{"formula": "Ti3TaIn2C2", "sg": "P3m1", "xc": "r²SCAN+DMFT at 600 K with a fixed double counting", "magnetic ions' share of the states at the poorer edge of the gap by DMFT, taken as 0 if there is no gap or a wide band sets it [%]": 0.00}
{"formula": "hafnium lead carbide MAX phase", "xc": "DFT (r2SCAN)", "volume [Å³/atom]": 17.9}